compound  symmetry  system  method  remark  result  measured
orthorhombic Ta3WMo8  Immm  (001) face, film thickness 14.3 Å  SCAN+rVV10  -  density of states within about 0.2 eV of the Fermi level 0.655 states/eV per atom  -
clinopyroxene manganese metagermanate  -  (001) face, film thickness 10.3 Å  EV93  not the ground state  magnetic moment 1.00 μB per atom  -
tetragonal Mg2Zn3S4Se  I-4m2  -  PBEsol+D3(BJ)  doubtful: it includes the strain energy of another functional's geometry  formation energy -1.02 eV per atom  -
tetragonal vanadyl molybdate  P4/n  -  HISS  doubtful  calculated widest gap near the Fermi level 3.655 eV  optical gap = 0.9 eV (direct allowed plot, lower of two edges, photoacoustic spectroscopy)
tetragonal LaMn4Al8  I4/mmm  neutral point defect Mn_i, cell size N_atoms = 26  r2SCAN  not the ground state  density of states within about 0.4 eV of the Fermi level 0.533 states/eV per atom; spin polarisation near the Fermi level -38.96 %; net spin moment of the cell 24.62 μB; largest spin moment on one atom 3.190 μB  -
monoclinic dipotassium pentaselenide  C2/m  (110) face, film thickness 12.3 Å  LDA  -  calculated smallest direct gap 1.166 eV  -
orthorhombic Co5Ag3  Imm2  (100) face, film thickness 5.3 Å  PBEsol  -  work function 4.44 eV  -
tetragonal CaScSe2  P4/mmm  (110) face, film thickness 8.4 Å  r2SCAN  -  surface energy 0.42 J/m²  -
α-elemental tin  Fd-3m  point defect Al_Sn, 6.25% Al substitution  r2SCAN  -  lattice constant a 6.514 Å; mean distance from the doped site to its 4 nearest neighbours 2.696 Å; change in volume per atom -2.388 %  -
In3Ga4P6As  Imm2  Se substituting for P (site 3 of 6), 1 in 12  HSE06  doubtful: it includes the strain energy of another functional's geometry  substitution energy 0.76 eV  -
hexagonal AuCoO2  P63/mmc  point defect Ni_Co, substitution level 1/8  BEEF-vdW  -  net spin moment of the cell 0.997 μB; largest spin moment on one atom 0.942 μB  -
monoclinic lanthanum lutetium oxide  C2/m  -  r2SCAN  doubtful: the cell and its end members may not have kept one structure  energy of mixing from Lu2O3 and La2O3 in the P-3m1 structure 45.95 meV/atom  -
monoclinic barium dicarbide  C2/c  (010) face, film thickness 7.1 Å  HSE06  doubtful: the cells may differ in a second way, such as a distortion that only some of them made, so their differences needn't come from the stated change  calculated band gap 3.12 eV  -
stannite copper cadmium germanium selenide  I-42m  point defect As_Ge, substitution level 1/5  HSE06  -  calculated gap between filled and empty levels 0.227 eV; net spin moment of the cell 0.999 μB; largest spin moment on one atom 0.119 μB  -
tetragonal Cs2K2Mg4Sb3As  I4mm  -  PET-MAD-S 1.6 (machine-learned potential)  -  transverse speed of sound in a polycrystal 1.929 km/s; elastic Debye temperature 197.8 K  -
Ba5Ca  -  (10-10) film, t_film ≈ 13 Å, surface ∥ parent {11-20}_hex, La replacing the outermost Ba  PBEsol  -  density of states within about 0.2 eV of the Fermi level 1.922 states/eV per atom  -
orthorhombic LaGa4Al  Cmcm  (110) face, film thickness 4.3 Å  r2SCAN  -  calculated band gap 0.00 eV  -
CuO2Br  R-3m  (11-20) surface, 7.9 Å film  r2SCAN  doubtful: it includes the strain energy of another functional's geometry  surface energy 0.59 J/m²  -
TiSn3S6Se2  P-3m1  neutral S vacancy (site 1 of 3), 36-atom cell, from the pure elements  rVV10  -  formation energy 1.33 eV  -
β′-MoO3  P21/c  Re substituting for Mo (site 2 of 2), 1 in 8  HSE06  doubtful: the cell isn't fully relaxed  substitution energy 1.67 eV  -
tetragonal Co2ZnAl3  P4/mmm  -  PBEsol  -  magnetic moment 0.09 μB per atom  -
trigonal La3PdSn3Ge2  P31m  neutral point defect Pd_Ge, cell size N_atoms = 27  GAM  -  density of states within about 0.4 eV of the Fermi level 0.672 states/eV per atom  -
trirutile nickel tantalate  -  point defect Cd_Ni, substitution level 1/4  PBEsol+DMFT  -  largest lasting moment of a d shell in the paramagnet 1.868 μB; largest instantaneous moment of a d shell 1.907 μB  -
B2 YbIr  -  (110) face, film thickness 11.6 Å  r2SCAN  -  mean distance to the nearest neighbour 2.850 Å; distance between the film's outermost nuclei 9.709 Å; shortest distance between two atoms 2.763 Å  -
tetragonal Pt5ZnAs  P4/mmm  neutral point defect Pt_i, cell size N_atoms = 28  r2SCAN  -  density of states within about 0.4 eV of the Fermi level 0.490 states/eV per atom  -
Y3PtGa3  P-1  Zn substituting for Ga (next to 1 Ga and 3 Pt), 1 in 12  HSE06  -  density of states within about 0.4 eV of the Fermi level 0.472 states/eV per atom  -
orthorhombic caesium lead bromide  Cmcm  -  HSE06  -  lattice constant a 4.538 Å; lattice constant b 15.28 Å; lattice constant c 11.51 Å; density 4.826 g/cm³; mean distance to the nearest neighbour 3.165 Å; shortest distance between two atoms 3.020 Å  CsPbBr3 (orthorhombic, Pnma): density = 4.86 g/cm³
Li3ClI2  Imm2  neutral I vacancy, 30-atom cell  WC  -  net spin moment of the cell 1 μB; largest spin moment on one atom 0.028 μB  -
In7As2Sb5  P1  neutral As-on-Sb antisite (site 3 of 5), 42-atom cell  PBEsol  -  calculated gap between filled and empty levels 0.000 eV  -
rhombohedral CsReCl6  R-3  (11-20) face, film thickness 9.3 Å  PBEsol  -  density of states within about 0.2 eV of the Fermi level 0.695 states/eV per atom; spin polarisation near the Fermi level 100 %; largest spin moment on one atom 1.234 μB  -
orthorhombic SrGaP  Pnma  (110) face, film thickness 7.7 Å  rMS-RPBEl  -  work function 2.84 eV  -
Fe2CoPtNi2  P4mm  -  PBEsol+DMFT  -  largest lasting moment of a d shell in the paramagnet 2.357 μB; largest instantaneous moment of a d shell 2.669 μB  -